| compound | space group | case | observed | method | result |
|---|---|---|---|---|---|
| SnEu<sub>3</sub>I<sub>8</sub> | #1 | - | - | r2SCAN+rVV10 | mass per unit volume 5.51 g cm⁻³; ΔE vs. competing phases 21 meV atom⁻¹; cohesive energy 3.36 eV atom⁻¹ |
| AgSrSeF | #129 | - | - | r²SCAN | mass per unit volume 6.04 g cm⁻³; cohesive energy 4.28 eV atom⁻¹ |
| TmInO3 | R32 | - | - | r²SCAN | mass per unit volume 8.29 g cm⁻³; ΔE vs. competing phases 54 meV atom⁻¹ |
| MgGe<sub>2</sub>F<sub>6</sub> | #15 | - | - | r²SCAN | mass per unit volume 2.69 g cm⁻³; cohesive energy 4.38 eV atom⁻¹ |
| ReTiCa<sub>2</sub>O<sub>6</sub> | #14 | - | - | r²SCAN | mass per unit volume 5.95 g cm⁻³; ΔE vs. competing phases 10 meV atom⁻¹; cohesive energy 6.23 eV atom⁻¹ |
| Sn<sub>3</sub>MgYb<sub>3</sub>Li<sub>2</sub> | #187 | - | - | r²SCAN | mass per unit volume 6.96 g cm⁻³; cohesive energy 2.93 eV atom⁻¹; electronic density of states at the Fermi level N(E<sub>F</sub>) 0.622 per eV per atom |
| thallium(I) orthovanadate (Tl<sub>3</sub>VO<sub>4</sub>) | #26 | spin-paired calculation | - | r²SCAN | mass per unit volume 7.67 g cm⁻³; cohesive energy 4.44 eV atom⁻¹ |
| CsHg3SbO6 | R-3 | - | - | r2SCAN+rVV10 | mass per unit volume 6.41 g cm⁻³; ΔE vs. competing phases 48 meV atom⁻¹; cohesive energy 3.08 eV atom⁻¹ |
| IrUGe | #62 | - | - | r²SCAN | mass per unit volume 14.63 g cm⁻³; ΔE vs. competing phases -103 meV atom⁻¹; cohesive energy 6.25 eV atom⁻¹; electronic density of states at the Fermi level N(E<sub>F</sub>) 0.49 per eV per atom |
| BeCoSi | #43 | - | - | r²SCAN | mass per unit volume 5.50 g cm⁻³; cohesive energy 4.68 eV atom⁻¹; electronic density of states at the Fermi level N(E<sub>F</sub>) 0.48 per eV per atom |
| TlSe-type TlInS2 | I4/mcm | - | - | r2SCAN+rVV10 | mass per unit volume 6.29 g cm⁻³; ΔE vs. competing phases 31 meV atom⁻¹; cohesive energy 3.47 eV atom⁻¹ |
| Ir2Pt7B | R3m | - | - | r²SCAN | mass per unit volume 20.50 g cm⁻³; electronic density of states at the Fermi level N(E<sub>F</sub>) 1.45 per eV per atom |
| ordered BSe<sub>0.5</sub>S<sub>0.5</sub> | #156 | - | - | r2SCAN+rVV10 | mass per unit volume 3.63 g cm⁻³; cohesive energy 4.90 eV atom⁻¹ |
| MoLiF<sub>4</sub> | #109 | - | - | r²SCAN | mass per unit volume 4.14 g cm⁻³; cohesive energy 4.57 eV atom⁻¹ |
| WTaSe<sub>4</sub> | #6 | - | W0.50Ta0.50Se2 (alloy, CdCl2 type, R-3m): density = 8.999 g/cm³ (powder, X-ray density) | r2SCAN+rVV10 | mass per unit volume 8.86 g cm⁻³; ΔE vs. competing phases 14 meV atom⁻¹; cohesive energy 5.35 eV atom⁻¹; electronic density of states at the Fermi level N(E<sub>F</sub>) 0.43 per eV per atom |
| ZrAu4 | I4/m | - | - | GGA-PBE | mass per unit volume 15.86 g cm⁻³; ΔE vs. competing phases 10 meV atom⁻¹; cohesive energy 4.11 eV atom⁻¹; electronic density of states at the Fermi level N(E<sub>F</sub>) 0.33 per eV per atom |